DFT results

Task: estimate the ωB97M-V/SMD//B3LYP-D4 result for the first intermediate in the aqueous cleavage of the Si-N bond of Si(NHSiH3)2F-NHSiH3 (a cluster model of silicon nitride) by water (helped by F⁻) (3 further explicit waters, etchant at 1 mol/L, associative path; at this point: adduct).
Answer: Si–N(leaving group) Wiberg bond index 0.70, IAO charge on the central Si atom 1.76 e, q_IAO(leaving N) -1.16 e and Si-O WBO (newly formed bond) 0.48

Task: estimate the ωB97M-V/SMD//B3LYP-D4 result for the first transition state (TS1) of Si–N bond cleavage by H2O, assisted by H3PO4, in the Si(OH)3-NHCH3 cluster model of SiCN in water (3 further explicit waters, etchant at 1 mol/L, associative path; at this point: Si-O forms).
Answer: Si–N(leaving group) Wiberg bond index 0.49, IAO charge on the central Si atom 1.88 e, q_IAO(leaving N) -0.63 e and Wiberg index of the developing Si···O bond 0.21

Task: estimate the ωB97M-V/SMD//B3LYP-D4 result for Si(OH)2F-NHSiH3 dissolved in water (before any attack on the bond shown by the dash).
Answer: Si–N(leaving group) Wiberg bond index 0.81, IAO charge on the central Si atom 1.97 e, q_IAO(leaving N) -1.22 e, E_HOMO -10.157 eV and E_LUMO (possibly a diffuse state) 0.668 eV

Q: What does ωB97M-V/SMD//B3LYP-D4 give for the first intermediate in the aqueous cleavage of the Si-N bond of Si(OH)3-NHSiH3 (a cluster model of silicon nitride) by acid hydrolysis with H3O⁺ (3 further explicit waters, etchant at 1 mol/L, associative path; at this point: adduct)?
A: The Si–N(leaving group) Wiberg bond index is 0.44, the IAO charge on the central Si atom is 1.86 e and the q_IAO(leaving N) is -0.94 e.

Task: estimate the ωB97M-V/SMD//B3LYP-D4 result for transition state 3 for aqueous-phase rupture of the Si–N bond by H₂O with H3PO4 assistance in a Si(OH)3-N(SiH3)2 cluster representing silicon nitride (3 further explicit waters, etchant at 1 mol/L, associative path; at this point: Si-N breaks).
Answer: Si–N(leaving group) Wiberg bond index 0.22, IAO charge on the central Si atom 1.88 e and q_IAO(leaving N) -1.13 e

Task: estimate the ωB97M-V/SMD//B3LYP-D4 result for the second intermediate in the aqueous cleavage of the Si-N bond of SiF-NH at a corner of the cage Si4(NH)6, whose other corners bear H (a cluster model of silicon nitride) by H3PO4 (3 further explicit waters, etchant at 1 mol/L, associative path; at this point: adduct).
Answer: Si–N(leaving group) Wiberg bond index 0.36, IAO charge on the central Si atom 1.81 e, q_IAO(leaving N) -0.96 e and Si-O WBO (newly formed bond) 0.69

Task: estimate the ωB97M-V/SMD//B3LYP-D4 result for the first intermediate in the aqueous cleavage of the Si-N bond of SiF3-NHSiH3 (a cluster model of silicon nitride) by water (helped by acetic acid) (3 further explicit waters, etchant at 1 mol/L, associative path; at this point: adduct).
Answer: Si–N(leaving group) Wiberg bond index 0.80, IAO charge on the central Si atom 1.98 e, q_IAO(leaving N) -1.20 e and Si-O WBO (newly formed bond) 0.56

Q: What does ωB97M-V/SMD//B3LYP-D4 give for the second transition state in the aqueous cleavage of the Si-N bond of Si(NH2)2(OH)-NH2 (a cluster model of silicon nitride) by HF2⁻ (3 further explicit waters, etchant at 1 mol/L, associative path; at this point: Si-N breaks)?
A: The Si–N(leaving group) Wiberg bond index is 0.08, the IAO charge on the central Si atom is 1.88 e and the q_IAO(leaving N) is -0.86 e.

Q: What does ωB97M-V/SMD//B3LYP-D4 give for the second reaction intermediate for cleavage of the Si–N bond in SiF3-N(SiH3)2 (silicon nitride cluster model) by NH2O⁻ in aqueous solution (3 further explicit waters, etchant at 1 mol/L, associative path; at this point: adduct)?
A: The Si–N(leaving group) Wiberg bond index is 0.57, the IAO charge on the central Si atom is 1.87 e, the q_IAO(leaving N) is -1.30 e and the Si-O WBO (newly formed bond) is 0.57.

Q: What does ωB97M-V/SMD//B3LYP-D4 give for the third intermediate in the aqueous cleavage of the Si-N bond of Si(NH2)3-N(SiH3)2 (a cluster model of silicon nitride) by acid hydrolysis with H3O⁺ (3 further explicit waters, etchant at 1 mol/L, associative path; at this point: adduct)?
A: The Si–N(leaving group) Wiberg bond index is 0.61, the IAO charge on the central Si atom is 1.73 e and the q_IAO(leaving N) is -1.32 e.

Task: estimate the ωB97M-V/SMD//B3LYP-D4 result for the second intermediate in the aqueous cleavage of the Si-N bond of Si(OSiH3)2(NH2)-NHSiH3 (a cluster model of silicon oxynitride) by acid hydrolysis with H3O⁺ (3 further explicit waters, etchant at 1 mol/L, associative path; at this point: adduct).
Answer: Si–N(leaving group) Wiberg bond index 0.79, IAO charge on the central Si atom 1.80 e and q_IAO(leaving N) -1.17 e

Task: estimate the ωB97M-V/SMD//B3LYP-D4 result for the second transition state in the aqueous cleavage of the Si-N bond of Si(NH2)3-NH2 (a cluster model of silicon nitride) by water (helped by H2PO4⁻) (3 further explicit waters, etchant at 1 mol/L, associative path; at this point: 2 H transfers).
Answer: Si–N(leaving group) Wiberg bond index 0.41, IAO charge on the central Si atom 1.73 e and q_IAO(leaving N) -0.76 e

Q: What does ωB97M-V/SMD//B3LYP-D4 give for the fourth transition state in the aqueous cleavage of the Si-N bond of Si(NHSiH3)3-NH2 (a cluster model of silicon nitride) by water (helped by H2SO4) (3 further explicit waters, etchant at 1 mol/L, its parts already together, associative path; at this point: Si-N breaks)?
A: The Si–N(leaving group) Wiberg bond index is 0.14, the IAO charge on the central Si atom is 1.78 e and the q_IAO(leaving N) is -0.82 e.

Q: What does ωB97M-V/SMD//B3LYP-D4 give for the first transition state for Si-N bond cleavage in the silicon nitride cluster model Si(OH)3-NHSiH3 by H2SO4 in water (3 further explicit waters, etchant at 1 mol/L, its parts already together, associative path; at this point: Si-O forms)?
A: The Si–N(leaving group) Wiberg bond index is 0.50, the IAO charge on the central Si atom is 1.87 e, the q_IAO(leaving N) is -0.94 e and the Wiberg index of the developing Si···O bond is 0.23.

Task: estimate the ωB97M-V/SMD//B3LYP-D4 result for the second intermediate in the aqueous cleavage of the Si-N bond of Si(OH)2-NH in the ring Si(OH)2NH(SiH2NH)2 (a cluster model of silicon nitride) by acid hydrolysis with H3O⁺ (3 further explicit waters, etchant at 1 mol/L, associative path; at this point: adduct).
Answer: Si–N(leaving group) Wiberg bond index 0.32, IAO charge on the central Si atom 1.82 e and q_IAO(leaving N) -0.96 e

Q: What does ωB97M-V/SMD//B3LYP-D4 give for the third intermediate in the aqueous cleavage of the Si-N bond of SiF3-NHSiH3 (a cluster model of silicon nitride) by HF with HCl (3 further explicit waters, etchant at 1 mol/L, its parts already together, associative path; at this point: adduct)?
A: The Si–N(leaving group) Wiberg bond index is 0.46, the IAO charge on the central Si atom is 1.98 e, the q_IAO(leaving N) is -0.94 e and the Si-O WBO (newly formed bond) is 0.39.